Computed values

- Si0.5Ge0.5(100)-p(2×2) (clean, asymmetric-dimer model), surface Ge atom (bonded to 3 Si, and to Sn of the adsorbate; 0.5 Å below the adsorbate-free surface's top heavy atom) beside reacted Sn(NMe2)4 (split into C6H18N3Sn (on Ge and Si) and C2H6N (on Si)), adsorbate coverage of 0.82 per nm²: PBEsol ΔSCF on r²SCAN+rVV10 geometries (remark: its lab check passed, but had no case like this; one random arrangement of the alloy; a 3p hole stands in for the 3d one; other products may be lower) Ge 3d5/2 binding energy (referenced to the vacuum level of the adsorbate-free surface, calibrated to one measured line) 34.29 eV, ΔEB(Ge 3d5/2) relative to the substrate line 0.37 eV